{"formula": "diamond cubic silicon", "sg": "Fd-3m", "case": "indium-nickel pair (In_Si–Ni_i), most stable configuration of each charge state", "xc": "DD-r2SCAN", "defect relaxation volume for q = 0 [Å3]": 16.9, "minimum dE_f/dε over defect orientations for biaxial tensile strain in the (001) plane, charge state 0 [meV/%]": -155, "largest (most positive or least negative) strain derivative of the formation energy among defect orientations, (001) biaxial tension, q = 0 [meV/%]": -86, "lowest slope of formation energy vs. tensile strain among defect orientations, uniaxial stress along [110], charge 0 [meV/%]": -87, "rate of change of the formation energy with uniaxial-stress tensile strain along [110], q = 0, highest value over orientations [meV/%]": 7}